DFT results

When orthorhombic Au₃AgSn₄ (Pmma) (on the lattice of Au3CuSn4) is calculated with LDA (VWN), the density of states N(E) averaged over approximately EF ± 0.4 eV is 0.355 states/eV per atom.
We ran GGA-PBEsol on orthorhombic La₄FeCuO₈ (Cmmm) and found that its density of states N(E) averaged over approximately EF ± 0.4 eV is 0.104 states/eV per atom, its spin polarisation near the Fermi level is -17.05 % and its largest local magnetic moment (spin contribution) is 2.668 μ_B.
We ran r2SCAN meta-GGA on Ta3TiSi8 (C222) (+2.4% uniaxial strain along [010]) and found that its density of states N(E) averaged over approximately EF ± 0.4 eV is 0.286 states/eV per atom, its strain-induced change in total energy is 7.431 meV per atom and its axial stress under uniaxial loading (tensile positive) is 7.023 GPa.
We ran r2SCAN meta-GGA on monoclinic Ti₃NbO₈ (P2/m) (remark: doubtful) and found that its density of states N(E) averaged over approximately EF ± 0.4 eV is 0.312 states/eV per atom.
When rhombohedral As₈Te₉ (R3̄m) (-1.5% biaxial strain in the (0001) plane, other dimensions held) is calculated with PBE+D3(BJ), the density of states N(E) averaged over approximately EF ± 0.4 eV is 0.202 states/eV per atom, the strain-induced change in total energy is 5.103 meV per atom and the mean in-plane stress (negative in compression) is -2.097 GPa.
When hexagonal Ti₁₂In₂GaSn (P6̄m2) is calculated with DFT-LDA, the density of states N(E) averaged over approximately EF ± 0.4 eV is 1.161 states/eV per atom.
When Ti2Hf3Nb2C7 (Imm2) (at 10 GPa) is calculated with GGA-PBE, the density of states N(E) averaged over approximately EF ± 0.4 eV is 0.237 states/eV per atom.
We ran SCAN on cubic perovskite rubidium copper trifluoride and found that its density of states N(E) averaged over approximately EF ± 0.4 eV is 0.353 states/eV per atom.
We ran GGA-PBEsol on monoclinic Ge₃Sb₂Se₃Te₃ (C2/m) (+2.4% biaxial strain in the (001) plane, other dimensions held) and found that its density of states N(E) averaged over approximately EF ± 0.4 eV is 0.298 states/eV per atom, its strain-induced change in total energy is 11.64 meV per atom and its mean in-plane stress (negative in compression) is 2.837 GPa.
We ran revPBE on orthorhombic Al₂B₄N₅P (Amm2) and found that its density of states N(E) averaged over approximately EF ± 0.4 eV is 0.126 states/eV per atom.
When NaYIr5Au5 (Cmm2) is calculated with r2SCAN meta-GGA, the density of states N(E) averaged over approximately EF ± 0.4 eV is 0.633 states/eV per atom.
We ran PBEsol+D3(BJ) on trigonal Bi₃Sb₃Se₄S₂ (P3m1) (at 3 GPa) and found that its density of states N(E) averaged over approximately EF ± 0.4 eV is 0.157 states/eV per atom.
We ran r2SCAN meta-GGA on tetragonal Mn₂IrPd (P4/mmm) (remark: doubtful) and found that its density of states N(E) averaged over approximately EF ± 0.4 eV is 0.664 states/eV per atom.
We ran r2SCAN meta-GGA on monoclinic W₃Mo₅N₈ (C2/m) (-1% uniaxial strain along [001]) (remark: doubtful: the cell may not be fully relaxed) and found that its density of states N(E) averaged over approximately EF ± 0.4 eV is 0.438 states/eV per atom, its strain-induced change in total energy is 1.813 meV per atom and its axial stress under uniaxial loading (tensile positive) is -3.893 GPa.
When TiPt3S6Se2 (P3m1) is calculated with PBE+D3(BJ) (remark: doubtful), the density of states N(E) averaged over approximately EF ± 0.4 eV is 0.229 states/eV per atom.
When monoclinic Hf₂CN (C2) (+0.75% biaxial strain in the (001) plane) is calculated with GGA-PBE, the density of states N(E) averaged over approximately EF ± 0.4 eV is 0.234 states/eV per atom, the strain-induced change in total energy is 2.150 meV per atom and the mean in-plane stress (negative in compression) is 3.980 GPa.